First-principles data

crystal  symmetry  system  method  remark  result
Y3SbO3  C2/m, monoclinic  free carriers (electrons)  HSE06 with spin–orbit coupling  -  absolute Seebeck coefficient S(T = 300 K) at doping level N = 1e+18 cm⁻³ -716 μV/K; absolute Seebeck coefficient S(T = 300 K) at doping level N = 1e+19 cm⁻³ -517 μV/K; absolute Seebeck coefficient S(T = 300 K) at doping level N = 1e+20 cm⁻³ -318 μV/K; absolute Seebeck coefficient S(T = 300 K) at doping level N = 1e+21 cm⁻³ -116 μV/K
Sr3Be2O5  P2_1/c, monoclinic  free carriers (electrons)  r2SCAN with spin–orbit coupling  -  absolute Seebeck coefficient S(T = 300 K) at doping level N = 1e+18 cm⁻³ -393 μV/K; absolute Seebeck coefficient S(T = 300 K) at doping level N = 1e+19 cm⁻³ -203 μV/K; absolute Seebeck coefficient S(T = 300 K) at doping level N = 1e+20 cm⁻³ -63 μV/K
LaTe2  Pma2  holes  r2SCAN with spin–orbit coupling  The undoped crystal's own electrons and holes change the coefficient by 10 μV/K or more up to 10²⁰ per cm³ at 300 K, up to 10²⁰ at 600 K and up to 10²⁰ at 900 K, and the second set's often at heavier doping and lower temperature too. Those values hang on the overlap, and on giving electrons and holes the same relaxation time. r2SCAN can close a real gap. HSE06 gives these bands no gap  absolute Seebeck coefficient S(T = 300 K) at doping level N = 1e+18 cm⁻³ 76 μV/K; absolute Seebeck coefficient S(T = 300 K) at doping level N = 1e+19 cm⁻³ 79 μV/K; absolute Seebeck coefficient S(T = 300 K) at doping level N = 1e+20 cm⁻³ 81 μV/K; absolute Seebeck coefficient S(T = 300 K) at doping level N = 1e+21 cm⁻³ 12 μV/K
tetragonal PtS  -  free carriers (electrons)  HSE06 with spin–orbit coupling  -  absolute Seebeck coefficient S(T = 300 K) at doping level N = 1e+18 cm⁻³ -488 μV/K; absolute Seebeck coefficient S(T = 300 K) at doping level N = 1e+19 cm⁻³ -293 μV/K; absolute Seebeck coefficient S(T = 300 K) at doping level N = 1e+20 cm⁻³ -122 μV/K; absolute Seebeck coefficient S(T = 300 K) at doping level N = 1e+21 cm⁻³ -44 μV/K